Ca2MnIr4P3 (space group #115) by DFT (r2SCAN) => magnitude of the spin contribution to the manganese magnetic moment in the presence of SOC 3.32 μB